In vacancy near the interface of HfO2 on In-terminated InAs(001), 3.5 Å into the InAs from interface 2, the lower cation-terminated (001) face of InAs against HfO2, at a site bonded to 4 As by HSE (remark: one site in one model; one charge is only metastable; a nearby site is lower; a lower state of another sort isn't counted; this method missed its lab check) => Fermi level position above the InAs VBM where the stable charge state changes between -2 and -3 0.50 eV, trap level (-2/-3) below E_C of InAs -0.26 eV, (-2/-3) charge transition level above the a-HfO2 VBM 2.62 eV, separation between the amorphous HfO2 conduction-band edge and the -2/-3 trap level, E_C − E_t 2.93 eV
V_O near the Al2O3/InAs(001) interface (In-terminated InAs), 4.5 Å into the amorphous Al2O3 from interface 2, the lower cation-terminated (001) face of InAs against Al2O3, at a site bonded to 3 Al by r²SCAN (remark: one site in one model; one charge is only metastable; includes a wider rearrangement of the stack; a nearby site is lower; a lower state of another sort isn't counted; a lower structure may be missing; the same calculation in HSE06 missed its lab check) => Fermi level position above the InAs VBM where the stable charge state changes between +2 and +1 2.39 eV, Fermi level position above the InAs VBM where the stable charge state changes between +2 and 0 1.28 eV